NiSi2 (Fm-3m), +2.4% uniaxial strain along [001], other dimensions held by DFT-PBE => min. optical phonon freq. at Γ (imag. as negative) 282.0 cm^-1